r²SCAN run on Sc15VRu8OsPt7 [Cm], (001) surface finished: surface energy γ = 1.88 J/m2
r²SCAN run on NaAlSi₂C₃ [P4₂/mmc], (111) surface finished: surface energy γ = 1.01 J/m2
r²SCAN run on NiAl3 [C2/m], (110) surface, no spin finished: surface energy γ = 1.23 J/m2
DFT-LDA run on IrPd₁₁Au₄Sn₁₀Sb₆ [P3̄m1], (101̄0) surface finished: surface energy γ = 0.99 J/m2
r²SCAN+rVV10 run on BaCuP [P6₃/mmc], (101̄1) surface finished: surface energy γ = 0.86 J/m2
r²SCAN run on Ti2Ta2Mo3Si2N10 [R3m], (0001) surface finished: surface energy γ = 0.04 J/m2
r²SCAN run on V₂MoC₃ [C2/m], (101̄) surface finished: surface energy γ = 1.27 J/m2
r²SCAN run on NaSrSb [P6̄2m], (101̄1) surface finished: surface energy γ = 0.59 J/m2
r²SCAN+rVV10 run on HfTi3N2 [Amm2], (031) surface finished: surface energy γ = 2.54 J/m2
r²SCAN+rVV10 run on GeS₂ [P3₂21], (101̄1) surface finished: surface energy γ = 0.34 J/m2
r²SCAN run on KBiO₃ [Fd3̄m], (100) surface (remark: may be polar) finished: surface energy γ = 0.85 J/m2
r²SCAN run on Tl2MgB4O10 [P21/c], (102) surface finished: surface energy γ = 0.98 J/m2